Computed values

We ran DFT-PBEsol on the band of the Al-O stretch of O bonded to Al and two Zn (one mode per cell) at the reacting site after the step O-H* + O-AlCl2* → (O)2AlCl* + HCl (earlier: AlCl3 monomer binds at O-H and loses Cl as HCl) on amorphous InGaZnO4 with 6.9 OH per nm² (1.2 nm² cell) (remark: not checked against measurements; one small patch, and a learned potential made the glass; other bonds also changed, which the equation doesn't show; the product may have lower forms; rough, from few k-points) and found that its infrared intensity (per cell, summed over both in-plane directions) is 290 km/mol.
When the F interstitial next to a substitutional Al impurity at the Si site (F_i–Al_Si) in quartz (SiO2) [P3221, No. 154] (total magnetization (μB): 1 for q = -1, 0 for q = -2) is calculated with DFT (r2SCAN) (remark: it has rearranged away from the named sites; the pair isn't bound at some charges; such values missed their lab check), the relaxation energy (charge -1, from the geometry of charge -2) is 1.20 eV, the Huang Rhys factor (charge -1, from the geometry of charge -2) is 25, the effective phonon energy (charge -1, along the -1/-2 configuration coordinate) is 39 meV, the relaxation energy (charge -2, from the geometry of charge -1) is 1.95 eV, the Huang Rhys factor (charge -2, from the geometry of charge -1) is 41 and the effective phonon energy (charge -2, along the -1/-2 configuration coordinate) is 42 meV.
We ran DFT (r2SCAN) on a substitutional Lu impurity at the Hf site next to a substitutional In impurity at the Hf site (Lu_Hf–In_Hf) in monoclinic HfO2 (overall spin moment 1 μB when the defect charge is -1, 0 μB when it is -2, metastable arrangement when it is -1) (remark: one charge is never the lowest (negative U); the pair isn't bound at some charges; depends on the cell's size; such energies were too low in their lab check) and found that its vertical emission energy if radiative (electron capture at charge -1) is 3.99 eV.
We ran hybrid DFT (HSE06) on a substitutional Pd impurity at the In site (Pd_In) in InAl3As4 [P-43m, No. 215] (atomically ordered alloy) (remark: a charge may not be stable) and found that its lowest stable charge is -3 e.